Computed values

Within ωB97M-V/SMD//B3LYP-D4, the second transition state in the aqueous cleavage of the Si-Br bond of SiH(SiH3)2-Br (a cluster model of silicon after a halogen's etch) by HF2⁻ (3 further explicit waters, etchant at 1 mol/L, associative path; at this point: Si-Br breaks) is found to have a Si-Br Wiberg bond order (bond to the leaving group) of 0.56, an intrinsic atomic orbital charge on the central Si of 0.58 e and an intrinsic atomic orbital charge on the leaving Br of -0.52 e. Within ωB97M-V/SMD//B3LYP-D4, the intermediate in the aqueous cleavage of the Si-Br bond of SiH2(SiH3)-Br (a cluster model of silicon after a halogen's etch) by HF (3 further explicit waters, etchant at 1 mol/L, associative path; at this point: adduct) is found to have a Si-Br Wiberg bond order (bond to the leaving group) of 0.32, an intrinsic atomic orbital charge on the central Si of 0.78 e, an intrinsic atomic orbital charge on the leaving Br of -0.74 e and a Si-F Wiberg bond order (new bond) of 0.45. Within ωB97M-V/SMD//B3LYP-D4, the first transition state in the aqueous cleavage of the Si-Br bond of Si(SiH3)3-Br (a cluster model of silicon after a halogen's etch) by NH3 (3 further explicit waters, etchant at 1 mol/L, associative path; at this point: Si-N forms) is found to have a Si-Br Wiberg bond order (bond to the leaving group) of 0.79, an intrinsic atomic orbital charge on the central Si of 0.13 e, an intrinsic atomic orbital charge on the leaving Br of -0.35 e and a Si-N Wiberg bond order (forming bond) of 0.05. Within ωB97M-V/SMD//B3LYP-D4, the intermediate in the aqueous cleavage of the Si-Br bond of Si(SiH3)3-Br (a cluster model of silicon after a halogen's etch) by water (helped by F⁻) (3 further explicit waters, etchant at 1 mol/L, associative path; at this point: adduct) is found to have a Si-Br Wiberg bond order (bond to the leaving group) of 0.23, an intrinsic atomic orbital charge on the central Si of 0.36 e, an intrinsic atomic orbital charge on the leaving Br of -0.70 e and a Si-O Wiberg bond order (new bond) of 0.51. the first transition state in the aqueous cleavage of the Si-Br bond of SiH3-Br by HF (3 further explicit waters, etchant at 1 mol/L, associative path; at this point: Si-F forms and 2 H transfers) was studied in ωB97M-V/SMD//B3LYP-D4, where its Si-Br Wiberg bond order (bond to the leaving group) equals 0.81, its intrinsic atomic orbital charge on the central Si equals 0.75 e, its intrinsic atomic orbital charge on the leaving Br equals -0.40 e and its Si-F Wiberg bond order (forming bond) equals 0.11. the second transition state in the aqueous cleavage of the Si-Br bond of SiH3-Br by acid hydrolysis with H3O⁺ (3 further explicit waters, etchant at 1 mol/L, associative path; at this point: Si-Br breaks and H transfer) was studied in ωB97M-V/SMD//B3LYP-D4, where its Si-Br Wiberg bond order (bond to the leaving group) equals 0.24, its intrinsic atomic orbital charge on the central Si equals 0.93 e and its intrinsic atomic orbital charge on the leaving Br equals -0.69 e.